DFT results

formula; symmetry; functional; volume [Å³/atom]
Ta₄Mo₃; P6/mmm; DFT-r2SCAN; 17.4